Simulation summary

Calculations on a Zn atom (bonded to 4 O; 3.09 Å from the defect) at interstitial H (charge -1; as H on metal; nearest metals In at 1.8 Å, Ga at 3.0 Å, Ga at 3.0 Å, In at 3.0 Å and Zn at 3.1 Å) in low-density amorphous InGaZnO4 (4.75 g/cm³) with HSE06 on r²SCAN geometries (remark: such values missed their lab check; a learned potential made the glass; usually not the lowest form at this charge) yield a ⁶⁷Zn quadrupolar coupling constant C_Q of 41.0 MHz.